HSE06 gives HfTiSi2 (Pmc2_1) a theoretical band gap of 0.00 eV.

r²SCAN predicts that Fr2WOCl5 (I4mm) (+2% biaxial strain in the (001) plane) (remark: doubtful: two programs disagree under PBEsol) has a shortest distance from W to its first shell of neighbours of 1.702 Å and a longest distance from W to its first shell of neighbours of 1.702 Å.

PBEsol gives YZn2 (P-62m) a volume of 18.9 Å³ per atom.

r²SCAN predicts that AuBa2O4 (I4/mmm) (remark: doubtful) has a resistivity at 300 K of 60.0 μΩ cm.